Computed values

## tetragonal zinc chromite [#141], Cu incorporated on the Zn sublattice, substitution level 1/4
DFT (PBEsol) results
remark: doubtful
net spin moment of the cell: 0.017 μB
largest spin moment on one atom: 2.654 μB

## zinc-blende aluminum arsenide [#216], Se incorporated on the As sublattice, substitution level 1/16
hybrid DFT (HSE06) results
remark: doubtful
net spin moment of the cell: 0.001 μB
largest spin moment on one atom: 0.000 μB

## L21 FeRu2Si, Au incorporated on the Ru sublattice, substitution level 1/16
DFT (PBE) results
remark: doubtful
net spin moment of the cell: 33.05 μB

## CuAu-ordered GaAlN2, Ge incorporated on the N sublattice, substitution level 1/16
DFT (PBE) results
net spin moment of the cell: 1 μB
largest spin moment on one atom: 0.284 μB

## Mo2STe3 [P-3m1], P substituting for S, 16.7% P
hybrid DFT (HSE06) results
remark: doubtful
net spin moment of the cell: 0.500 μB
largest spin moment on one atom: 0.114 μB

## tetragonal Sn3Zn2HgP6 [#115], Ga incorporated on the Sn sublattice (site 2 of 2), substitution level 1/6
DFT (r2SCAN) results
remark: doubtful
net spin moment of the cell: 0.014 μB
largest spin moment on one atom: 0.001 μB

## Al3PAs2 [P3m1], S substituting for P, 1 in 4
DFT (LDA) results
remark: doubtful
net spin moment of the cell: 0.169 μB
largest spin moment on one atom: 0.032 μB

## hexagonal boron nitride [#187], neutral N vacancy (site 1 of 2), simulation box of 48 atoms
rSCAN results
net spin moment of the cell: 1 μB
largest spin moment on one atom: 0.106 μB

## monoclinic Ge3Si3N8 [#5], neutral Si vacancy (site 1 of 2), simulation box of 28 atoms
DFT (PBE) results
net spin moment of the cell: 4 μB
largest spin moment on one atom: 0.263 μB

## cubic perovskite rubidium zinc fluoride, Al incorporated on the Zn sublattice, substitution level 1/8
DFT (PBEsol) results
remark: doubtful
net spin moment of the cell: 0.364 μB
largest spin moment on one atom: 0.025 μB

## SiGe [P3m1], neutral Ge vacancy (site 1 of 3), under +1.5% of biaxial strain in the (0001) plane ({111} on the underlying cubic axes), 24-atom cell
DFT (PBEsol) results
net spin moment of the cell: 0.082 μB
largest spin moment on one atom: 0.008 μB

## monoclinic NbSeSBr2 [#12], As incorporated on the S sublattice, substitution level 1/6
PBE+D3(BJ) results
net spin moment of the cell: 0.999 μB
largest spin moment on one atom: 0.316 μB

## cuprostibite (dicopper antimonide), Fe incorporated on the Cu sublattice (12-fold site), substitution level 1/16
DFT (r2SCAN) results
remark: doubtful
net spin moment of the cell: 2.518 μB

## monoclinic GeSi5N8 [#6], neutral N vacancy (site 8 of 8), simulation box of 28 atoms
mBJ results
remark: doubtful: the k-mesh, or the interpolation on it, may be too coarse
net spin moment of the cell: 0.500 μB

## tetragonal La2Si3N4O3 [#113], B incorporated on the Si sublattice (next to 4 N), with 8.33% boron
PBE+D3 results
net spin moment of the cell: 1 μB
largest spin moment on one atom: 0.177 μB

## W3MoSe6Te2 [P3m1], P substituting for Se (site 1 of 6), 5.56% P
DFT (PBEsol) results
remark: doubtful
net spin moment of the cell: 0.440 μB
largest spin moment on one atom: 0.137 μB

## trigonal Al5Ga3As4Sb4 [#156], neutral antisite As on the Al sublattice (site 2 of 5), simulation box of 48 atoms
DFT (PBEsol) results
remark: doubtful
net spin moment of the cell: 0.278 μB
largest spin moment on one atom: 0.036 μB

## CuFeTi2O6 [R3], neutral Cu vacancy, 40-atom cell
DFT (PBEsol) results
net spin moment of the cell: 19 μB
largest spin moment on one atom: 3.640 μB

## Sn2Ge3SiN8 [Cm], neutral Sn vacancy (4-fold site), 28-atom cell
r²SCAN+D3(BJ) results
net spin moment of the cell: 4 μB
largest spin moment on one atom: 0.635 μB

## β-silicon nitride [#176], neutral N vacancy (site 2 of 2), simulation box of 28 atoms
DFT (LDA) results
remark: doubtful
net spin moment of the cell: 0.272 μB
largest spin moment on one atom: 0.092 μB

## rhombohedral cesium iodate [#160], P incorporated on the O sublattice, substitution level 1/27
DFT (LDA) results
net spin moment of the cell: 1 μB
largest spin moment on one atom: 0.713 μB

## cubic SrTiO3 [Pm-3m], La substituting for Sr, 1 in 8
rSCAN results
remark: doubtful
net spin moment of the cell: 0.185 μB
largest spin moment on one atom: 0.025 μB

## orthorhombic SnSrS3 [#62], In incorporated on the Sn sublattice, with 25% indium
DFT (PBE) results
remark: doubtful
net spin moment of the cell: 0.467 μB
largest spin moment on one atom: 0.103 μB

## Ge4S7Se [R3m], neutral Ge vacancy (next to 6 S), 24-atom cell
hybrid DFT (HSE06) results
remark: doubtful
net spin moment of the cell: 3.995 μB
largest spin moment on one atom: 0.393 μB